Simulation summary

Ca8Bi4H2O (space group I4/mmm) | r²SCAN+rVV10 | mean atomic volume 24.7 A^3/atom
C₆H₁₃Cl₃CoN₂ (space group P2₁, monoclinic) | r²SCAN+rVV10 | electron DOS mass mde 11 m_e | conduction band effective density of states Nc at 300 K 9.1e+20 cm⁻³ | separation between the lowest conduction band and the next one of the same spin 0.00 eV | separation between the spin-up and spin-down conduction band minima 2.20 eV | hole mass 36 m_e | hole density-of-states effective mass 11 m_e